Calculated properties

With DFT-HSE06, we obtain for the calcium iron vanadium oxide Ca2FeVO6 in P2_1/c a max abs(m) in Fe atomic spheres of 4.00 μ_B.

With DFT-r2SCAN, we obtain for intermetallic HfFe4Ga in F-43m a plasma frequency ωp of 3.33 eV, a vF,rms of 2.56 ×10⁵ m/s, a product of electrical resistivity ρ and carrier mean free path λ of 13.5 ×10⁻¹⁶ Ω m² and a spin polarisation of the current of 40 %.

Calculations on VCo2B4 in Immm with DFT-r2SCAN yield a B–B nearest-neighbor distance of 1.74 angstrom, a nearest-neighbour Co–B distance of 2.03 angstrom and a nearest-neighbour V–B distance of 2.27 angstrom.

Calculations on Mg3Ni4Al in P4/mmm with DFT-r2SCAN yield a reflectance dip wavelength of 390 nm and a R_min at the reflectivity dip of 38 %.

Calculations on Hf3TiSb2As2 in P3m1 with DFT-r2SCAN yield a ρλ product along the least favorable axis of 57.7 ×10⁻¹⁶ Ω m².

With r2SCAN+U, we obtain for BaCuCo2F8 in P-1 a pressure coefficient of the band gap dE_g/dP of -52.5 meV/GPa, a theoretical band-gap deformation potential dE_g/d ln V of 2.00 eV, a theoretical logarithmic volume derivative of the minimum direct bandgap of 1.94 eV, a relative change in magnetic moment per unit volumetric strain, (dM/M)/(dV/V) of 0.02 and a modulus of hydrostatic compression of 38.2 GPa.

With DFT-r2SCAN, we obtain for intermetallic Au2HfGa in I4/mmm a real permittivity ε′ at 633 nm of -5.3 and an absorptive part ε2 of the complex permittivity for 633 nm light of 21.

With DFT-r2SCAN, we obtain for intermetallic Sr2Mg6IrPt in Fm-3m a plasma frequency ωp of 3.75 eV, a vF,rms of 6.24 ×10⁵ m/s and a product of electrical resistivity ρ and carrier mean free path λ of 25.0 ×10⁻¹⁶ Ω m².

With DFT-r2SCAN, we obtain for intermetallic Y2PtGa in P2_1/m a stiffness matrix element C46 of 5.7 GPa.

With r2SCAN+rVV10, we obtain for K3AuSe2 in R-3c a Vzz(K) of 1.33 ×10²¹ V/m², an EFG asymmetry (K) of 0.35, a magnitude of the K quadrupole coupling constant of 1.93 MHz, a highest K NQR frequency of 0.987 MHz, a Vzz(Se) of 23.3 ×10²¹ V/m² and an EFG asymmetry (Se) of 0.00.

With r2SCAN+rVV10, we obtain for the rubidium strontium thallium antimonide Rb2SrTlSb2 in Pmc2_1 a density of states at the Fermi energy including spin-orbit interaction of 0.17 per eV per atom.

Calculations on the nickel platinum telluride NiPt2Te4 in C2/m with DFT-r2SCAN yield a volume-specific absorption cross-section σ_abs/V of a small sphere in H₂O (400–700 nm) of 21 μm²/μm³ and a volume-specific absorption cross-section σ_abs/V of a small sphere in H₂O (700–1350 nm) of 4.0 μm²/μm³.

With DFT-r2SCAN, we obtain for iridium-193 Mössbauer spectra of yttrium iridium germanide Y2Ir3Ge in P6_3/mmc an isomer shift (IS) at the Ir site relative to Ir metal of 0.40 mm/s.

With DFT-r2SCAN, we obtain for Ti5GeSb2 in I4/mcm a real permittivity ε′ at 633 nm of 1.3 and an absorptive part ε2 of the complex permittivity for 633 nm light of 14.

With DFT-r2SCAN, we obtain for intermetallic Ca3NiPt8 in R-3m a nearest-neighbour Ni–Pt distance of 2.57 angstrom, a Pt–Pt nearest-neighbor distance of 2.68 angstrom and a nearest-neighbour Ca–Pt distance of 3.02 angstrom.

Calculations on the strontium lanthanum telluride SrLa2Te3 in P-3m1 with r2SCAN+rVV10 yield a real permittivity ε′ at 633 nm of 2.2 and an absorptive part ε2 of the complex permittivity for 633 nm light of 3.7.

Calculations on CePdAs in P63/mmc with DFT-r2SCAN yield a magnetization of 0.18 T and a degree of spin polarisation at the Fermi energy of 72 %.

With r2SCAN+rVV10, we obtain for the cesium praseodymium erbium selenide Cs2PrErSe4 in P2/m a hole mass along the a-axis of 0.53 mₑ, a m*h,b of 0.55 mₑ and an out-of-plane hole effective mass (⊥ ab) of 3.4 mₑ.

With DFT-r2SCAN, we obtain for intermetallic La2PdPt3Al4 in P-4m2 (remark: elastically unstable) a stiffness matrix element C11 of 162 GPa, a stiffness matrix element C12 of 87.0 GPa, a stiffness matrix element C13 of 108 GPa, a stiffness matrix element C33 of 156 GPa, a stiffness matrix element C44 of 38.0 GPa and a stiffness matrix element C66 of -3.3 GPa.

Calculations on the strontium cadmium uranium oxide Sr2CdUO6 in P2_1/c with DFT-r2SCAN yield a nearest-neighbour U–O distance of 2.08 angstrom, a nearest-neighbour Cd–O distance of 2.30 angstrom and a nearest-neighbour Sr–O distance of 2.50 angstrom.

With r2SCAN+rVV10, we obtain for Tl2CdBr2Cl2 in Ama2 an average Bader volume of Tl of 30.3 Å3, an average Bader volume of Cd of 19.3 Å3, an average Bader volume of Br of 37.1 Å3 and an average Bader volume of Cl of 30.3 Å3.

With r2SCAN+U, we obtain for the cadmium platinum plutonium oxide Cd2PtPuO6 in C2/m a magnetization M of 0.20 μB/atom.

Calculations on the francium lithium bromide Fr2LiBr3 in Cmcm with DFT-HSE06 yield a theoretical smallest direct band-gap energy Eg,dir of 5.25 eV, a theoretical band gap with SOC of 5.03 eV and a theoretical smallest same-k valence-to-conduction gap with SOC of 5.03 eV.

Calculations on the scandium copper antimonide Sc2Cu2Sb in P4/mbm with DFT-r2SCAN yield a mean atoms-in-molecules (AIM) charge on Sc of 1.53 e, a mean atoms-in-molecules (AIM) charge on Cu of -1.05 e and a mean atoms-in-molecules (AIM) charge on Sb of -0.96 e.